Computed values

Sb2TeO14S2 (R-3, rhombohedral) by r2SCAN -> density 4.65 g/cm³, energy above competing phases -38 meV/atom, cohesive energy 4.04 eV/atom
Sn4In7Zn4MoSb15Br (P1, triclinic) by HSE06 -> theoretical least direct gap 0.56 eV
InLaTe2 (R-3m, rhombohedral) by r2SCAN+rVV10 -> bulk modulus 30 GPa
ZnAu2 (P-3m1, trigonal), (01-12) facet by r2SCAN -> work function 4.7 eV
IrOsY (Amm2, orthorhombic), (111) facet by r2SCAN -> surface energy 2.2 J/m²
Au4Y2Na (I4/mmm, tetragonal) by r2SCAN -> net magnetic moment 0.0 μB per atom
HgMgTe2 (R3m, rhombohedral), temperature: 300 by r2SCAN+rVV10 -> lattice thermal conductivity along c at 300 K by the Boltzmann equation in r2SCAN 1.04 W/(m K)
Sn3MgAg2Se2S6 (R-3m, rhombohedral), (0001) facet by r2SCAN -> ionization potential 5.0 eV